Calculated properties

- an extra La atom in amorphous SiBCN with 8% H, charge +1, mean over cells' lowest sites: DFT (r2SCAN) (remark: this method missed its lab check; the glass is a bond-switching model; the guest binds to a flaw of the glass in some cells) distance from La to its nearest neighbor 2.41 Å
- an extra La atom in amorphous sp²-bonded BN, charge +1, mean over cells' lowest sites: DFT (r2SCAN) (remark: this method missed its lab check; the glass is a bond-switching model) distance from La to its nearest neighbor 2.39 Å
- interstitial La atom in a-SiOₓ (x = 1.5), for q = +3, averaged over cells with only the lowest-energy site of each counted: DFT (r2SCAN) (remark: this method missed its lab check; the glass is a bond-switching model) distance from La to its nearest neighbor 2.46 Å
- single interstitial La atom in a-Al₂SiO₅, for q = +1, averaged over cells with only the lowest-energy site of each counted: DFT (r2SCAN) (remark: this method missed its lab check; a learned potential made the glass) distance from La to its nearest neighbor 2.30 Å
- one La interstitial in phosphorus-doped silica glass with one P per eight Si, for q = +2, averaged over cells with only the lowest-energy site of each counted: DFT (r2SCAN) (remark: this method missed its lab check; the glass is a bond-switching model; an electronic state is unsure) distance from La to its nearest neighbor 2.22 Å
- an extra La atom in hydrogenated amorphous silicon nitride (SiN:H) with 20% H, charge +2, mean over cells' lowest sites: DFT (r2SCAN) (remark: this method missed its lab check; the glass is a bond-switching model; charge or spin leaves the guest in some cells; the guest binds to a flaw of the glass in some cells) distance from La to its nearest neighbor 2.39 Å
- single La impurity in carbon-doped silicon oxide (SiCOH) with 25% CH₂ bridging, for q = 0, averaged over cells with only the lowest-energy site of each counted: DFT (r2SCAN) (remark: this method missed its lab check; the glass is a bond-switching model) distance from La to its nearest neighbor 2.22 Å